Computed values

[r²SCAN+rVV10] hexagonal Hf(0001) with a delafossite PtCoO2(01-12) overlayer: work of separation = 4.68 J/m², shortest distance across = 2.16 Å, contact potential = 0.401 eV
[r²SCAN+rVV10] tetragonal Mo2N(100) with a hexagonal LaCu2(10-10) overlayer: work of separation = 3.50 J/m², shortest distance across = 1.92 Å, contact potential = 0.0720 eV
[r²SCAN+rVV10] Fm-3m YP(100) on Fm-3m Cu(111), fit 3: work of separation = 1.93 J/m², shortest distance across = 2.30 Å, contact potential = -0.885 eV
[r²SCAN+rVV10] orthorhombic Ag2SiO3(001) with a cubic LaZn(100) overlayer (remark: this method failed a lab check: work of separation): work of separation = 3.23 J/m²
[r²SCAN+rVV10] rhombohedral Ti2O3(11-20) with a body-centered cubic Li(110) overlayer, coincidence cell 4: work of separation = 1.48 J/m², shortest distance across = 1.81 Å, contact potential = -0.404 eV
[r²SCAN+rVV10] cubic SrTe(100) with a hexagonal MoSe2(0001) overlayer: work of separation = 0.329 J/m², shortest distance across = 3.59 Å, interface dipole = 0.174 eV
[r²SCAN+rVV10] cubic TiN(100) with a D03-ordered Fe3Al(100) overlayer: work of separation = 4.17 J/m², shortest distance across = 1.90 Å, contact potential = 1.10 eV
[r²SCAN+rVV10] P-43m Cu3VS4(110) on Ia-3 In2O3(110): work of separation = 1.10 J/m², shortest distance across = 1.86 Å, interface dipole = 0.203 eV
[r²SCAN+rVV10] rock salt-type NbC(001) with a Tl(0001) overlayer: work of separation = 0.940 J/m², work of adhesion (at most twice the metal's surface energy) = 0.938 J/m², spacing = 2.78 Å
[r²SCAN+rVV10] hexagonal Sc2O2S(0001) with a hexagonal Li3P(0001) overlayer: work of separation = 0.634 J/m², shortest distance across = 1.97 Å, interface dipole = -0.620 eV
[r²SCAN+rVV10] hexagonal TiB2(10-11) with a body-centered cubic Li(110) overlayer: work of separation = 2.39 J/m², shortest distance across = 2.25 Å, contact potential = -1.27 eV
[r²SCAN+rVV10] hexagonal MoTe2(0001) with a rhombohedral GeTe(11-20) overlayer: work of separation = 0.315 J/m², shortest distance across = 3.56 Å, interface dipole = 0.0711 eV
[r²SCAN+rVV10] I4/mmm Ca4Bi2O(001) on P63mc ZnO(10-10): work of separation = 1.14 J/m², shortest distance across = 2.22 Å, interface dipole = -0.443 eV
[r²SCAN+rVV10] monoclinic NbAs2(10-1) with a tetragonal Ta2Si(112) overlayer: work of separation = 2.72 J/m², shortest distance across = 2.43 Å, contact potential = -1.23 eV
[r²SCAN+rVV10] cubic TaN(100) with a NaCl-type NdS(100) overlayer, coincidence cell 2: work of separation = 1.01 J/m², shortest distance across = 2.63 Å, contact potential = -0.842 eV
[r²SCAN+rVV10] face-centered cubic Pt(100) with a tetragonal Ta2B(001) overlayer: work of separation = 6.90 J/m², shortest distance across = 2.63 Å, contact potential = -0.681 eV
[r²SCAN+rVV10] cubic ThO2(111) with a cubic Ca(111) overlayer, coincidence cell 2 (remark: this method failed a lab check: work of separation): work of separation = 1.05 J/m²
[r²SCAN+rVV10] cubic Co3O4(110) with a cubic Cu3NbSe4(110) overlayer: work of separation = 1.47 J/m², shortest distance across = 2.03 Å, interface dipole = -0.505 eV
[r²SCAN+rVV10] cubic ZnSe(111)A with a benitoite-type BaTiSi3O9(0001) overlayer: work of separation = 1.20 J/m², shortest distance across = 1.85 Å, interface dipole = 1.28 eV
[r²SCAN+rVV10] tetragonal MgF2(101) with a rhombohedral MgB9N(0001) overlayer: work of separation = 0.857 J/m², shortest distance across = 1.95 Å, interface dipole = -0.00682 eV
[r²SCAN+rVV10] cubic BAs(110) with a monoclinic La2SiO5(010) overlayer: work of separation = 0.740 J/m², shortest distance across = 1.43 Å, interface dipole = -1.40 eV
[r²SCAN+rVV10] fcc Cu(110) with a rhombohedral LiPb(11-20) overlayer: work of separation = 1.96 J/m², shortest distance across = 2.58 Å, contact potential = -0.689 eV
[r²SCAN+rVV10] cubic MnS(100) with a cubic Bi2Sn2O7(110) overlayer: work of separation = 0.859 J/m², shortest distance across = 2.05 Å, interface dipole = 0.0234 eV
[r²SCAN+rVV10] monoclinic XeF3(10-1) with a chalcopyrite CuBS2(110) overlayer: work of separation = 1.14 J/m², shortest distance across = 1.36 Å, interface dipole = -1.16 eV
[r²SCAN+rVV10] P63/mmc C(0001) on P-3m1 PtS2(0001) (remark: this method failed a lab check: work of separation): work of separation = 0.375 J/m²
[r²SCAN+rVV10] Fm-3m Co2FeAl(110) on Pnma NiSi(001): work of separation = 3.40 J/m², shortest distance across = 2.21 Å, contact potential = 0.251 eV
[r²SCAN+rVV10] pyrochlore-type La2Zr2O7(110) with a cubic Laves phase LuIr2(110) overlayer (remark: this method failed a lab check: work of separation): work of separation = 1.42 J/m²
[r²SCAN+rVV10] tetragonal TiAlN2(110) [rock salt (100)] with a bct In(110) overlayer, coincidence cell 4: work of separation = 0.894 J/m², shortest distance across = 2.83 Å, contact potential = 1.60 eV
[r²SCAN+rVV10] cubic CaO(100) with a hexagonal HfB2(10-11) overlayer (remark: this method failed a lab check: work of separation): work of separation = 0.880 J/m²
[r²SCAN+rVV10] oP10-CrB4(001) with a body-centered cubic Nb(110) overlayer: work of separation = 4.80 J/m², shortest distance across = 2.25 Å, contact potential = -0.139 eV
[r²SCAN+rVV10] Fm-3m Al(111) on Pm-3m HfIr3(111): work of separation = 4.99 J/m², shortest distance across = 2.51 Å, contact potential = -0.881 eV
[r²SCAN+rVV10] cation-ordered rock-salt Li3NbO4(100) with a sodalite-type Ca4Al6O13(100) overlayer: work of separation = 1.23 J/m², shortest distance across = 1.77 Å, interface dipole = -0.129 eV